When CdZnTe2 (P3m1) is calculated with r²SCAN+rVV10, the density of states within about 0.2 eV of the Fermi level is 0.054 states/eV per atom.
We ran LDA (VWN) on PbGe7 (P-4m2, no. 115) and found that its density of states within about 0.2 eV of the Fermi level is 0.107 states/eV per atom.
When HfZr3C4 (Pm-3m, no. 221) is calculated with rSCAN, the density of states within about 0.2 eV of the Fermi level is 0.124 states/eV per atom.
We ran HISS on BaMgSi (P4/nmm, no. 129) and found that its density of states within about 0.2 eV of the Fermi level is 0.066 states/eV per atom.
When B4AlSb3As2 (Imm2, no. 44) (+0.75% uniaxial strain along [001]) is calculated with AM05, the density of states within about 0.2 eV of the Fermi level is 0.078 states/eV per atom.
When In3BP3Sb (P3m1, no. 156) (on the lattice of Ga3BP3Sb) is calculated with PBEsol, the density of states within about 0.2 eV of the Fermi level is 0.201 states/eV per atom.
When TiAuNiAl (F-43m, no. 216) is calculated with optB88-vdW, the density of states within about 0.2 eV of the Fermi level is 0.662 states/eV per atom and the mean Fermi velocity is 3.710 10⁵ m/s.
When YScCTe (P-6m2) is calculated with MS1, the density of states within about 0.2 eV of the Fermi level is 0.170 states/eV per atom.
We ran PBEsol on Zr2Ru (P-3m1) (on the lattice of Ta2Ru) and found that its density of states within about 0.2 eV of the Fermi level is 1.056 states/eV per atom.
When ZrNbGe2Sb2 (P4mm) is calculated with rSCAN, the density of states within about 0.2 eV of the Fermi level is 0.269 states/eV per atom.
When Ti5Pt3 (P-4m2, no. 115) is calculated with HSE06, the density of states within about 0.2 eV of the Fermi level is 0.505 states/eV per atom, the shear modulus (Hill average) is 90.06 GPa, the Young's modulus (Hill average) is 233.8 GPa, the elastic constant C11 is 339.7 GPa, the elastic constant C12 is 112.7 GPa and the elastic constant C13 is 118.0 GPa.
When NbIr (P2/m, no. 10) is calculated with HSE06, the density of states within about 0.2 eV of the Fermi level is 0.744 states/eV per atom.
We ran r²SCAN+rVV10 on TaIr (I4_1/amd, no. 141) and found that its density of states within about 0.2 eV of the Fermi level is 0.502 states/eV per atom and its mean Fermi velocity is 5.009 10⁵ m/s.
When Ba2PtZn (Amm2, no. 38) (on the lattice of Sr2PtZn) is calculated with r²SCAN+SOC, the density of states within about 0.2 eV of the Fermi level is 0.772 states/eV per atom and the mean Fermi velocity is 3.404 10⁵ m/s.
When Cu2Sn (P-3m1, no. 164) (on the lattice of Cu2Al) is calculated with PBEsol+D3, the density of states within about 0.2 eV of the Fermi level is 0.290 states/eV per atom.
When ScAgCuIn (F-43m, no. 216) (+1% biaxial strain in the (001) plane) is calculated with HISS, the density of states within about 0.2 eV of the Fermi level is 0.282 states/eV per atom, the mean Fermi velocity is 7.609 10⁵ m/s, the energy relative to the unstrained cell is 0.846 meV/atom and the mean in-plane stress, positive in tension is 0.723 GPa.
We ran rVV10 on NiAs-type TiSe (P63/mmc) (+1% biaxial strain in the (11-20) plane) and found that its density of states within about 0.2 eV of the Fermi level is 0.675 states/eV per atom, its energy relative to the unstrained cell is 1.991 meV/atom and its mean in-plane stress, positive in tension is 1.930 GPa.
When MoGaAs (P4/nmm, no. 129) (on the lattice of TaGaAs) is calculated with r2SCAN, the density of states within about 0.2 eV of the Fermi level is 0.139 states/eV per atom.
When Mo4Rh (R-3m, no. 166) is calculated with optB86b-vdW, the density of states within about 0.2 eV of the Fermi level is 1.072 states/eV per atom.
When In2AlAs3 (Cm, no. 8) is calculated with WC, the density of states within about 0.2 eV of the Fermi level is 0.390 states/eV per atom.
When LaNi (R-3m, no. 166) is calculated with SCAN, the density of states within about 0.2 eV of the Fermi level is 1.146 states/eV per atom and the mean Fermi velocity is 2.621 10⁵ m/s.
We ran LDA (VWN)+SOC on Nb2RuCu (Cmmm, no. 65) and found that its density of states within about 0.2 eV of the Fermi level is 0.852 states/eV per atom and its mean Fermi velocity is 4.404 10⁵ m/s.
When Ti2Ni2Cu2InAl (P-4m2, no. 115) is calculated with PBEsol, the density of states within about 0.2 eV of the Fermi level is 0.521 states/eV per atom, the shear modulus (Hill average) is 61.67 GPa, the Young's modulus (Hill average) is 163.7 GPa, the elastic constant C11 is 268.6 GPa, the elastic constant C12 is 66.69 GPa and the elastic constant C13 is 138.1 GPa.
We ran LDA on Ag2CuGeS4 (I-4, no. 82) (on the lattice of Ag2CuSiS4) and found that its density of states within about 0.2 eV of the Fermi level is 0.631 states/eV per atom.